Calculated properties

Be2 Hg1 Mg1 Te4 (P-42m, #111) by SCAN+rVV10 -> calculated band gap 0.95 eV